Simulation summary

La2Pd3Zn6 (P31m) was studied in PBEsol, where its density of states within about 0.4 eV of the Fermi energy equals 0.496 states/eV per atom.
Within r2SCAN+D3(BJ), a sheet of In2TeSe (P63mc) (2 layers) (remark: doubtful) is found to have a CBM depth below vacuum of 4.65 eV.
The (1 0 0) facet of orthorhombic VIr5 intermetallic (Cmmm) (3.8 Å film) was studied in HSE06, where its vacuum work function equals 5.33 eV.
Within GAM, the point defect Ba(Rb) in tetragonal rubidium lanthanum molybdenum oxide (RbLaMo2O8) (P4/nnc) (1 in 4) is found to have a substitution energy E_sub of -0.62 eV.